Simulation summary

Ni3Pd5Ag2Cu2In4 (Cm) by AM05 (remark: doubtful: it includes the strain energy of another functional's geometry) → excess enthalpy over a mechanical mixture of Pm Ni4AgCuIn2 and Pm Pd4AgCuIn2 11.33 meV/atom